Compound	Space group	Case	experiment	Method	Remark	Result
AlGa5N6	C222, #21	neutral fluorine interstitial defect (F_i), 24-atom cell, μ_i = μ_i(pure element)	-	DFT (LDA)	doubtful: it includes the strain energy of another functional's geometry	formation energy 0.97 eV
AuCaZn3(100)	I4mm, #107	film thickness 4.1 Å	-	PET-OMat-S (machine-learned potential)	-	surface energy 0.73 J/m²
AuGa3Ge2La3	P31m, #157	substitutional mercury on the gold site (Hg_Au), 1/6 substitution	-	HISS	-	density of states within about 0.4 eV of the Fermi level 0.354 states/eV per atom
HgISbTe(010)	Cm, #8	film thickness 10.6 Å	-	DFT (LDA)	-	electron affinity 4.31 eV
Cu2InPt9	P4/mmm, #123	neutral platinum vacancy (V_Pt) (site 3 of 4), 24-atom cell, μ_i = μ_i(pure element)	-	DFT (r2SCAN)	-	formation energy 1.56 eV
Br2INa(11-20)	P63/mmc, #194	film thickness 6.9 Å	-	DFT-PBEsol	-	ionization energy 5.82 eV
LaZnSi	P63/mmc	neutral La vacancy (site 2 of 2), 36-atom cell, from the pure elements	-	hybrid DFT (HSE06)	doubtful: it includes the strain energy of another functional's geometry	formation energy 4.42 eV
GaNiV(110)	I4mm, #107	film thickness 3.8 Å	-	PBEsol+DMFT	-	largest lasting moment of a d shell in the paramagnet 0.881 μB; largest instantaneous moment of a d shell 2.117 μB; mass enhancement of the quasiparticles 1.777
OZn	P3m1, #156	substitutional silver on the zinc site (Ag_Zn) (site 6 of 6), Ag doping level: 16.7%	undoped OZn (P63mc): band gap = 3.4 eV (298 K)	TASK	-	theoretical widest gap near the Fermi level 1.026 eV; theoretical gap between filled and empty levels 0.000 eV
ordered Sc2Te0.75Se2.25	C2, #5	-	-	DFT (r2SCAN)	-	hole mass (harmonic mean over directions) 0.324 m_e; energy of mixing from Sc2Te3 and Sc2Se3 in the Fddd structure 17.21 meV/atom
B2V3(101)	P4/mbm, #127	film thickness 7.9 Å	-	DFT (r2SCAN)	-	density of states within about 0.2 eV of the Fermi level 0.561 states/eV per atom
Mo3TaTi(010)	Fmm2, #42	film thickness 6.8 Å	-	hybrid DFT (HSE06)	-	work function 4.83 eV
In4AlN2As3	R3m	(11-20) surface, 7.8 Å film	-	BEEF-vdW	-	theoretical smallest direct gap 0.522 eV
Rh3W2Zn(110)	P4/mmm, #123	film thickness 7.8 Å	-	hybrid DFT (HSE06)	-	theoretical band gap 0.00 eV
C4Ta2WZr	R3m, #160	-	-	DFT (r2SCAN)	-	formation energy -0.62 eV per atom
SeSn	P21/m, #11	isolated sheet, 4 monolayers	-	EV93	doubtful: the cells may differ in a second way, such as a distortion that only some of them made, so their differences needn't come from the stated change	hole mass (harmonic mean over directions) 0.166 m_e